Calculated properties

At the r2SCAN+rVV10 level, ordered Sr₀.₅Ca₀.₅Te (No. 194) shows a number of 5s electrons per tellurium atom in filled states of 1.8, a VBM-referenced center of mass of the occupied Te 5s partial DOS of -10.03 eV, a number of 5p electrons per tellurium atom in filled states of 5.4 and a VBM-referenced center of mass of the occupied Te 5p partial DOS of -1.60 eV.
According to r2SCAN, Li₅Cu(PO₄)₂ (No. 6) has a number of 3d electrons per copper atom in filled states of 9.9, a VBM-referenced center of mass of the occupied Cu 3d partial DOS of -0.58 eV, a number of 3p electrons per phosphorus atom in filled states of 1.1, a VBM-referenced center of mass of the occupied P 3p partial DOS of -7.96 eV, a number of 2p electrons per oxygen atom in filled states of 5.2 and a VBM-referenced center of mass of the occupied O 2p partial DOS of -5.66 eV.
At the r2SCAN+rVV10 level, RbAm2SbS8 (Cm) shows a Fermi-level density of states g(E_F) in the presence of SOC of 0.29 per eV per atom.
At the r2SCAN+rVV10 level, C₇H₇IO₃ (No. 14) shows a calculated E_gap of 4.23 eV.
At the r2SCAN level, RbSc(CO₃)₂ (No. 15) shows a b-axis hole mass m_h,b of 3.2 m0, a hole effective mass at 6° from the a axis of 3.5 m0 and a hole effective mass m_h* at 6° from the (001) normal of 30 m0.
According to r2SCAN, SrGa4Sn4 (P42/nmc) has a hyperbolic spectral bandwidth Δ(ħω) of 0.00 eV and a mean imaginary part of the interband dielectric function from 800 to 2500 nm of 96.
At the r2SCAN level, Li₃Bi₂PuS₆ (No. 12) shows an electron density-of-states effective mass of 5.5 m0, an effective density of states in the conduction band at 300 K of 3.2e+20 per cm³, an energy difference from the first conduction band to the next with the same spin of 0.01 eV, a m_dh* of 24 m0, a 300 K effective density of valence-band states N_V of 3e+21 per cm³ and a VB1–VB2 splitting in the spin channel of the VBM of 0.14 eV.
According to r2SCAN, KNO₂ (No. 8) has an electron effective mass at 11° from the a axis of 6.3 m0, an effective electron mass in the b direction of 8.4 m0 and a conduction-band effective mass at 11° from the normal to the (001) plane of 46 m0.
At the r2SCAN level, CaCu₂In₉ (No. 141) shows an average Bader volume of Ca of 17.6 Å^3, an average Bader volume of Cu of 17.9 Å^3 and an average Bader volume of In of 26.5 Å^3.
According to HSE06, SnO₂ (No. 87) has a calculated E_gap of 3.67 eV. In experiments on SnO2 (phase not stated), the band gap is 3.6 eV (macroscopic bulk).
At the r2SCAN level, gadolinium-155 Mössbauer spectra of GdPaO₄ (No. 166) shows a Gd isomer shift relative to the SmPd₃ source of 0.60 mm/s, an eQV_zz(Gd) of 0.18 mm/s, an electric field gradient (EFG) V_zz at gadolinium nuclei of 0.41 ×10²¹ V/m² and a Gd-site field-gradient asymmetry parameter of 0.01.
At the HSE06 level, FePtAs₆ (No. 12) shows a calculated E_gap of 0.27 eV.
At the r2SCAN level, Sr3Ni2Cu4P6 (Immm) shows an average Bader volume of Sr of 17.3 Å^3, an average Bader volume of Ni of 12.6 Å^3, an average Bader volume of Cu of 12.6 Å^3 and an average Bader volume of P of 20.6 Å^3.
According to r2SCAN, HfTi₂PtN (No. 123) has an Im ε_inter at ħω = 0.5 eV of 30, an Im ε_inter at ħω = 0.75 eV of 27, an Im ε_inter at ħω = 1 eV of 31, an Im ε_inter at ħω = 1.25 eV of 29, an Im ε_inter at ħω = 1.5 eV of 24 and an Im ε_inter at ħω = 2 eV of 17.
According to r2SCAN, TlCuSc₂S₄ (No. 63) has a calculated E_g^dir of 0.89 eV and a calculated E_g^SOC of 0.67 eV.
According to r2SCAN, Ti₂V₄Ga₃N₃ (No. 15) has a cell volume per atom of 12.1 A^3/atom.